First-principles data

r2SCAN predicts that LiPt2Be (P4/mmm) has an energy of formation of -0.71 eV per atom.